First-principles data

CaLa2Ru (space group C2/m) | PBEsol | average volume per atom: 30.2 A^3/atom
GaNbO4 (space group Pnc2) | SevenNet-l3i5 (machine-learned potential) | lowest optical-branch frequency at the BZ center (negative for an imaginary mode): 88.47 cm-1
MgNZr3 (space group Cmcm), neutral N interstitial (N_i), supercell of 30 atoms | r2SCAN | density of states within about 0.4 eV of the Fermi energy: 0.568 states/eV per atom
Sc4Rh2NiGa (space group R-3m) | HSE06 | density of states within about 0.4 eV of the Fermi energy: 0.436 states/eV per atom